DFT results

Q: What does DFT-PBEsol give for tetragonal SrO₂ [I4/mmm, No. 139] (at 6 GPa)?
A: The calculated smallest direct gap is 2.676 eV.

Task: estimate the GFN1-xTB (tight binding) result for monoclinic Mo₃S₄Se₂ [Cm, No. 8] (at 2 GPa) (remark: doubtful: it relaxed to a cell whose proportions differ from the given one's by over 8%).
Answer: calculated smallest direct gap 1.435 eV

Task: estimate the DFT-HSE06 result for tetragonal Pb₂CdSnS₄ [P4mm, No. 99] ((001) plane strained biaxially by +1.5%, remaining dimensions unchanged).
Answer: calculated smallest direct gap 0.514 eV

Task: estimate the DFT-HSE06 result for tetragonal CsNa₂AsSe₄ [I-42m, No. 121] (lattice fixed to that of CsNa₂SbSe₄).
Answer: calculated smallest direct gap 2.493 eV

Q: What does DFT-HSE06 give for tetragonal Hf₃GeO₈ [I-42m, No. 121]?
A: The calculated smallest direct gap is 6.571 eV, the shear modulus (Hill average) is 49.54 GPa, the Young's modulus (Hill average) is 138.6 GPa, the elastic constant C11 is 395.5 GPa, the elastic constant C12 is 225.7 GPa and the elastic constant C13 is 121.2 GPa.

Task: estimate the HISS+SOC result for monoclinic C₁₂H₁₂O₄ [C2/m, No. 12] (at 4.5 GPa).
Answer: calculated smallest direct gap 6.464 eV

Task: estimate the AM05 result for orthorhombic HfSiO₄ [Cmmm, No. 65] (+2.4% equibiaxial strain in (010)).
Answer: calculated smallest direct gap 1.694 eV

Q: What does GW (G₀W₀@r2SCAN) give for trigonal SiSe₂ [P-3m1, No. 164]?
A: The calculated smallest direct gap is 1.992 eV.

Q: What does rVV10 give for monoclinic C₆H₁₈SSi₂ [C2/c, No. 15] (at 8 GPa)?
A: The calculated smallest direct gap is 4.537 eV.

Task: estimate the DFT (LDA) result for trigonal LaPtSbO₆ [P312, No. 149].
Answer: calculated smallest direct gap 2.417 eV

Task: estimate the DFT-HSE06 result for monoclinic LaTaO₄.
Answer: calculated smallest direct gap 5.090 eV

Task: estimate the LC-ωPBE result for rhombohedral BaCdSn₂O₆ [R32, No. 155].
Answer: calculated smallest direct gap 7.987 eV